DFT results

DFT (PBE) run on SbFeNi2O6 (space group R3), (0001) biaxial strain, ε = +1% finished: lattice strain perpendicular to the (0001) planes = -1.008 %
r2SCAN+D3(BJ) run on ordered WS0.75Se1.25 (space group P3m1), (0001) biaxial strain, ε = -1% finished: lattice strain perpendicular to the (0001) planes = 0.391 %
DFT (PBE) run on MgS (space group P3m1), +1% biaxial strain in the (0001) plane finished: lattice strain perpendicular to the (0001) planes = -0.792 %
DFT (PBE) run on nitratine (nitrate of soda), (0001) biaxial strain, ε = -1% finished: lattice strain perpendicular to the (0001) planes = 1.124 %